Computed values

- cubic TlSrF<sub>3</sub> (Pm-3m, no. 221): DD-PBE0 onset of strong absorption (10 per μm) 7.846 eV, reflectance at 589 nm 4.439 %, refractive index at 589 nm 1.534, extinction coefficient at 589 nm 0.000, refractive index at 193 nm 1.721, extinction coefficient at 193 nm 0.000
- monoclinic BaAl<sub>2</sub>ZrO<sub>6</sub> (P2<sub>1</sub>/c, no. 14), +1.2% biaxial strain in the (001) plane: DFT (r2SCAN) volume 13.8 Å³ per atom